| formula | symmetry | case | functional | remark | result |
|---|---|---|---|---|---|
| SiC | #186 | Al_Si at a single Shockley stacking fault (1SSF) of type (3,1) on (0001), 4H polytype, Zhdanov notation read toward the Si face, charge state -1, relative to its bulk h site on the lower-energy side of the polar fault | HSE06 on r2SCAN geometries (VASP) | not checked against measurements; uncertain by about 0.005 eV from the potential step across the fault | relative energy of the site in a cubic-stacked layer 0.9 Å from the fault centre towards the anion-terminated face 0.012 eV; site energy at 1.6 Å from the fault center toward the cation face (hexagonal stacking) -0.067 eV |
| GaAs | #216 | Si_Ga at the (111) intrinsic stacking fault, charge state +1, relative to its bulk site on the lower-energy side of the polar fault | HSE06 on r2SCAN geometries (VASP) | not checked against measurements; uncertain by about 0.005 eV from the potential step across the fault | site energy at 0.4 Å from the fault center toward the cation face (hexagonal stacking) -0.004 eV; relative energy of the site in a hexagonally stacked layer 2.9 Å from the fault centre towards the anion-terminated face 0.013 eV; segregation energy in a cubic-stacked layer 3.7 Å from the fault centre towards the cation face -0.013 eV |
| GaP | #216 | indium on a gallium site at an antiphase domain boundary lying on (110), slid along the fault plane from the ideal geometry, net charge 0, vs. the equivalent bulk site | HSE06 on r2SCAN geometries (VASP) | not checked against measurements; the reference site may not be converged | E$_{seg}$ (0.9 Å from the fault midplane, coordinated by 3 P + 1 Ga) 0.033 eV; site energy at 2.9 Å from the fault center with 4 P neighbors -0.084 eV |
| Si | #194 | substitutional Tl on the Si site at the I3 (T2) (0001) stacking fault, q = -1, with respect to the same defect in the bulk | r2SCAN (VASP) | not checked against measurements | site energy at 1.2 Å from the fault center (hexagonal stacking) 0.016 eV; segregation energy in a cubic-stacked layer 2.0 Å from the fault centre 0.079 eV; segregation energy in a cubic-stacked layer 4.3 Å from the fault centre 0.081 eV; site energy at 5.1 Å from the fault center (hexagonal stacking) 0.029 eV; site energy at 13.8 Å from the fault center (hexagonal stacking) -0.001 eV |
| Al | #225 | Mg_Al at the (111) CTB, with respect to the same site in the bulk | PBEsol on rescaled r2SCAN geometries (VASP) | not checked against measurements | site energy at 0.0 Å from the fault center (hexagonal stacking) 0.010 eV; segregation energy in a cubic-stacked layer 2.3 Å from the fault centre -0.029 eV |
| Au | Fm-3m | Cd on Au's site at the coherent twin boundary on (111), relative to its site in the bulk | RPBE on rescaled r2SCAN geometries (VASP) | not checked against measurements | site energy at 0.0 Å from the fault center (hexagonal stacking) -0.022 eV; segregation energy in a cubic-stacked layer 2.4 Å from the fault centre -0.014 eV |
| GaSb | #216 | zirconium on a gallium site at an antiphase domain boundary lying on (110), q = +1, with respect to the same defect in the bulk | HSE06 on r2SCAN geometries (VASP) | not checked against measurements | E$_{seg}$ (1.0 Å from the fault midplane, coordinated by 1 Ga + 3 Sb) 0.446 eV; site energy at 3.3 Å from the fault center with 4 Sb neighbors -0.022 eV |
| Ge | #227 | Au in an interstitial site at the coherent twin boundary with (111) twin plane, charge state +1, relative to its most stable bulk site | r2SCAN (VASP) | not checked against measurements; the reference site may not be converged | E$_{site}$ at d = 0.0 Å from the fault center (next to 6 Ge, min. of 2 distinct values) -0.025 eV; higher of 2 distinct segregation energies at 0.0 Å from the fault centre with 6 germanium neighbours 0.058 eV; site energy at 1.6 Å from the fault center with 6 Ge neighbors -0.122 eV; E$_{site}$ at d = 3.3 Å from the fault center (next to 6 Ge, min. of 2 distinct values) -0.036 eV; higher of 2 distinct segregation energies at 3.3 Å from the fault centre with 6 germanium neighbours -0.030 eV; site energy at 4.9 Å from the fault center with 6 Ge neighbors 0.023 eV |
| Al3Sc | Pm-3m | Sc on Al's site at the antiphase boundary on (111), with a shift of 1/2[1-10], relative to its site in the bulk | PBEsol on rescaled r2SCAN geometries (VASP) | not checked against measurements | E$_{seg}$ (1.1 Å from the fault midplane, coordinated by 8 Al + 4 Sc) -0.242 eV; E$_{seg}$ (1.1 Å from the fault midplane, coordinated by 9 Al + 3 Sc) -1.279 eV |
| Ru | #225 | Zr_Ru at the (111) intrinsic stacking fault, with respect to the same site in the bulk | PBEsol on rescaled r2SCAN geometries (VASP) | not checked against measurements | site energy at 1.1 Å from the fault center (hexagonal stacking) 0.455 eV; segregation energy in a cubic-stacked layer 3.2 Å from the fault centre 0.078 eV; segregation energy in a cubic-stacked layer 5.4 Å from the fault centre -0.089 eV |
| InAs | F-43m | interstitial Cu at the intrinsic stacking fault on (111), charge +1, relative to its lowest site in the bulk on the polar fault's lower-energy side | r2SCAN (VASP) | not checked against measurements; uncertain by about 0.005 eV from the potential step across the fault | relative defect energy ΔE at a site neighbouring 3 As, 5.5 Å from the fault mid-plane on the cation-face side -0.003 eV; defect site energy at a distance of 12.0 Å from the central plane of the fault in the anion-face direction (coordination: 3 As) 0.072 eV; defect site energy at a distance of 12.2 Å from the central plane of the fault in the anion-face direction (coordination: 3 As) 0.029 eV; relative defect energy ΔE at a site neighbouring 4 As, 12.9 Å from the fault mid-plane on the cation-face side 0.042 eV |
| InP | #216 | Cd_In at the (111) intrinsic stacking fault, charge state -1, relative to its bulk site on the lower-energy side of the polar fault | PBEsol on rescaled r2SCAN geometries (VASP) | not checked against measurements; uncertain by about 0.005 eV from the potential step across the fault | site energy at 0.4 Å from the fault center toward the cation face (hexagonal stacking) 0.028 eV; relative energy of the site in a hexagonally stacked layer 3.0 Å from the fault centre towards the anion-terminated face 0.007 eV |
| Cu | Fm-3m | solute W on the (111) surface, unreconstructed, with the B step (close-packed, with a triangular microfacet), on the vicinal (332) surface with terraces 11.7 Å wide, one W per 7.6 Å of step, relative to W in place of a top-layer Cu atom in the terrace's middle | r2SCAN+rVV10 on rescaled PBEsol geometries | not checked against measurements | site energy for substitution of a step-edge Cu atom 0.58 eV; relative energy of the solute on a first-layer Cu lattice site at the base of the step -0.51 eV; E$_{site}$ (solute adatom attached to the step, μ_Cu = E$_{bulk}$ per atom) 1.43 eV; site energy as a terrace adatom (extra Cu atom referenced to the bulk) 2.42 eV |
| InSb | #216 | Sb vacancy at an intrinsic stacking fault on the (111) plane, charge state +1, relative to its bulk site on the lower-energy side of the polar fault | PBEsol on rescaled r2SCAN geometries (VASP) | not checked against measurements; the reference site may not be converged; uncertain by about 0.005 eV from the potential step across the fault | relative energy of the site in a hexagonally stacked layer 0.5 Å from the fault centre towards the anion-terminated face -0.056 eV; site energy at 3.3 Å from the fault center toward the cation face (hexagonal stacking) -0.009 eV |
| AlP | #216 | Te_P at the (111) intrinsic stacking fault, charge state +1, relative to its bulk site on the lower-energy side of the polar fault | HSE06 on r2SCAN geometries (VASP) | not checked against measurements; uncertain by about 0.005 eV from the potential step across the fault | relative energy of the site in a hexagonally stacked layer 0.4 Å from the fault centre towards the anion-terminated face 0.038 eV; site energy at 2.8 Å from the fault center toward the cation face (hexagonal stacking) -0.004 eV; segregation energy in a cubic-stacked layer 5.9 Å from the fault centre towards the cation face -0.014 eV |
| BAs | #216 | Mg_B at the (111) CTB, polar rotation twin boundary, defect charge -1, with respect to the same defect in the bulk on the lower-energy side | PBEsol on rescaled r2SCAN geometries (VASP) | not checked against measurements; uncertain by about 0.005 eV from the potential step across the fault | relative energy of the site in a hexagonally stacked layer 1.1 Å from the fault centre towards the anion-terminated face -0.078 eV; segregation energy in a cubic-stacked layer 1.7 Å from the fault centre towards the cation face -0.139 eV |